Calculated properties

Co$_{5}$Pd$_{4}$Ni (P3m1), Pt replacing Co (site 3 of 5), 20% Pt by PBEsol+DMFT => largest long-lived d-shell local moment in the paramagnetic state 1.778 μB, maximum instantaneous local moment of a d shell 1.953 μB
RbMnP (P4/nmm), neutral vacant P site, 24-atom cell by PBEsol+DMFT => largest long-lived d-shell local moment in the paramagnetic state 2.887 μB, maximum instantaneous local moment of a d shell 3.188 μB
HfNb$_{2}$TiO$_{8}$ (Cmm2) by PBEsol+DMFT => largest long-lived d-shell local moment in the paramagnetic state 0.855 μB, maximum instantaneous local moment of a d shell 1.452 μB, ratio of the quasiparticle effective mass to the band mass 2.629
RhCo$_{4}$Al$_{5}$ (P4/mmm) by PBEsol+DMFT => largest long-lived d-shell local moment in the paramagnetic state 0.181 μB, maximum instantaneous local moment of a d shell 1.329 μB
K$_{2}$NiBr$_{5}$ (I4mm), neutral interstitial K, 32-atom cell by PBEsol+DMFT => largest long-lived d-shell local moment in the paramagnetic state 1.363 μB, maximum instantaneous local moment of a d shell 1.586 μB
Co$_{4}$Zn (I4/m), (110) facet, 7.8 Å film by PBEsol+DMFT => largest long-lived d-shell local moment in the paramagnetic state 1.547 μB, maximum instantaneous local moment of a d shell 1.823 μB, ratio of the quasiparticle effective mass to the band mass 4.051
ZrRhAs (F-43m), neutral vacant Zr site, 24-atom cell by PBEsol+DMFT => largest long-lived d-shell local moment in the paramagnetic state 0.150 μB, maximum instantaneous local moment of a d shell 1.219 μB
tetragonal SrCuO$_{2}$ by PBEsol+DMFT => largest long-lived d-shell local moment in the paramagnetic state 0.163 μB, maximum instantaneous local moment of a d shell 0.750 μB
CoCu$_{3}$ (P-6m2) by PBEsol+DMFT => largest long-lived d-shell local moment in the paramagnetic state 0.917 μB, maximum instantaneous local moment of a d shell 1.618 μB, ratio of the quasiparticle effective mass to the band mass 2.418
NiI$_{3}$ (R-3), free-standing 2D crystal, 1 layer by PBEsol+DMFT => largest long-lived d-shell local moment in the paramagnetic state 0.549 μB, maximum instantaneous local moment of a d shell 1.112 μB, ratio of the quasiparticle effective mass to the band mass 1.595
Fe$_{6}$Ga (R-3m), (0001) facet, 5.7 Å film by PBEsol+DMFT => largest long-lived d-shell local moment in the paramagnetic state 2.723 μB, maximum instantaneous local moment of a d shell 2.858 μB
Zr$_{3}$NiCu$_{2}$Al$_{3}$ (P31m), Zn replacing Cu, 1 in 6 by PBEsol+DMFT => largest long-lived d-shell local moment in the paramagnetic state 0.021 μB, maximum instantaneous local moment of a d shell 1.003 μB